First-principles data

formula & space group & method & result \\
\hline
orthorhombic LiIn₂ & Cmcm & DFT (PBEsol) & phonon-limited resistivity along the most conductive direction at 300 K 16.13 μΩ cm; electrical resistivity anisotropy ratio (max/min) 3.51; ρph(77 K) from Ziman's resistivity formula 6.65 μΩ cm; phonon-limited TCR at 300 K 0.342 % per K; Drude scattering time τ at 300 K 6.8 fs; DFT-PBEsol intraband plasma frequency 4.94 eV \\
rhombohedral Nb₂Ga₂C & R-3m & DFT (PBEsol) & phonon-limited resistivity along the most conductive direction at 300 K 42.64 μΩ cm; electrical resistivity anisotropy ratio (max/min) 2.59; square-wire resistivity ρ (w = 8 nm, T = 300 K) 55.4 μΩ cm \\
orthorhombic LaIrC₂ & Amm2 & DFT (PBEsol) & phonon-limited resistivity along the most conductive direction at 300 K 55.24 μΩ cm; electrical resistivity anisotropy ratio (max/min) 1.35; square-wire resistivity ρ (w = 8 nm, T = 300 K) 87.7 μΩ cm \\
trigonal Y₃As₂Te & P-3m1 & DFT (PBEsol) & phonon-limited resistivity along the most conductive direction at 300 K 14.84 μΩ cm; electrical resistivity anisotropy ratio (max/min) 2.72; ρph(77 K) from Ziman's resistivity formula 2.81 μΩ cm; phonon-limited TCR at 300 K 0.363 % per K; Drude scattering time τ at 300 K 21.3 fs; DFT-PBEsol intraband plasma frequency 3.49 eV \\
SrNiN & P42/mmc & r2SCAN meta-GGA & phonon-limited resistivity along the most conductive direction at 300 K 3.35 μΩ cm; electrical resistivity anisotropy ratio (max/min) 33.42; ρph(77 K) from Ziman's formula with r2SCAN 0.52 μΩ cm; temperature coefficient of resistivity (TCR) due to electron-phonon scattering at 300 K, calculated with r2SCAN 0.44 % per K; Drude mean free time of electrons at 300 K from the r2SCAN functional 68.3 fs; ħω_p (r²SCAN) 3.81 eV \\
LiBaPbSn & Cmcm & DFT (PBEsol) & phonon-limited resistivity along the most conductive direction at 300 K 27.02 μΩ cm; electrical resistivity anisotropy ratio (max/min) 8.52; ρph(77 K) from Ziman's resistivity formula 9.19 μΩ cm; phonon-limited TCR at 300 K 0.34 % per K; Drude scattering time τ at 300 K 6.3 fs; DFT-PBEsol intraband plasma frequency 4.36 eV \\
Ti₂AlC MAX phase & P6₃/mmc & r2SCAN meta-GGA & phonon-limited resistivity along the most conductive direction at 300 K 8.45 μΩ cm \\
hexagonal AuIn & P6₃/mmc & DFT (PBEsol) & phonon-limited resistivity along the most conductive direction at 300 K 9.63 μΩ cm; electrical resistivity anisotropy ratio (max/min) 1.44; ρph(77 K) from Ziman's resistivity formula 2.44 μΩ cm; phonon-limited TCR at 300 K 0.34 % per K; Drude scattering time τ at 300 K 7.5 fs; DFT-PBEsol intraband plasma frequency 7.82 eV \\
cubic Li₂PtZn & F-43m & DFT (PBEsol) & phonon-limited resistivity along the most conductive direction at 300 K 8.32 μΩ cm; electrical resistivity anisotropy ratio (max/min) 1.00; ρph(77 K) from Ziman's resistivity formula 1.42 μΩ cm; phonon-limited TCR at 300 K 0.37 % per K; Drude scattering time τ at 300 K 13.8 fs; DFT-PBEsol intraband plasma frequency 6.52 eV \\
hexagonal ScAs & P6₃/mmc & DFT (PBEsol) & phonon-limited resistivity along the most conductive direction at 300 K 18.08 μΩ cm; electrical resistivity anisotropy ratio (max/min) 1.45; ρph(77 K) from Ziman's resistivity formula 2.09 μΩ cm; phonon-limited TCR at 300 K 0.39 % per K; Drude scattering time τ at 300 K 31.5 fs; DFT-PBEsol intraband plasma frequency 2.77 eV \\
δ-TiH₂ & - & DFT (PBEsol) & phonon-limited resistivity along the most conductive direction at 300 K 67.86 μΩ cm; electrical resistivity anisotropy ratio (max/min) 1.00; ρph(77 K) from Ziman's resistivity formula 11.91 μΩ cm; phonon-limited TCR at 300 K 0.37 % per K; Drude scattering time τ at 300 K 8.2 fs; DFT-PBEsol intraband plasma frequency 2.96 eV \\
tetragonal ThTc₂Si₂ & I4/mmm & r2SCAN meta-GGA & phonon-limited resistivity along the most conductive direction at 300 K 33.80 μΩ cm; electrical resistivity anisotropy ratio (max/min) 1.26; ρph(77 K) from Ziman's formula with r2SCAN 6.98 μΩ cm; temperature coefficient of resistivity (TCR) due to electron-phonon scattering at 300 K, calculated with r2SCAN 0.361 % per K; Drude mean free time of electrons at 300 K from the r2SCAN functional 6.1 fs; ħω_p (r²SCAN) 4.51 eV \\
tetragonal AcOsN₂ & P4/mmm & DFT (PBEsol) & phonon-limited resistivity along the most conductive direction at 300 K 6.69 μΩ cm; electrical resistivity anisotropy ratio (max/min) 5.35; ρph(77 K) from Ziman's resistivity formula 1.27 μΩ cm; phonon-limited TCR at 300 K 0.413 % per K; Drude scattering time τ at 300 K 14.3 fs; DFT-PBEsol intraband plasma frequency 6.10 eV \\
hexagonal SrPtSb & P-6m2 & r2SCAN meta-GGA & phonon-limited resistivity along the most conductive direction at 300 K 18.69 μΩ cm; electrical resistivity anisotropy ratio (max/min) 5.68; ρph(77 K) from Ziman's formula with r2SCAN 5.64 μΩ cm; temperature coefficient of resistivity (TCR) due to electron-phonon scattering at 300 K, calculated with r2SCAN 0.342 % per K; Drude mean free time of electrons at 300 K from the r2SCAN functional 8.3 fs; ħω_p (r²SCAN) 4.79 eV \\
orthorhombic TiB & Cmcm & r2SCAN meta-GGA & phonon-limited resistivity along the most conductive direction at 300 K 8.86 μΩ cm; electrical resistivity anisotropy ratio (max/min) 2.85; ρph(77 K) from Ziman's formula with r2SCAN 0.66 μΩ cm; temperature coefficient of resistivity (TCR) due to electron-phonon scattering at 300 K, calculated with r2SCAN 0.47 % per K; Drude mean free time of electrons at 300 K from the r2SCAN functional 14.7 fs; ħω_p (r²SCAN) 4.72 eV \\
cubic ScCuZnAl & F-43m & DFT (PBEsol) & phonon-limited resistivity along the most conductive direction at 300 K 10.23 μΩ cm; electrical resistivity anisotropy ratio (max/min) 1.00; ρph(77 K) from Ziman's resistivity formula 1.64 μΩ cm; phonon-limited TCR at 300 K 0.37 % per K; Drude scattering time τ at 300 K 14.5 fs; DFT-PBEsol intraband plasma frequency 5.75 eV \\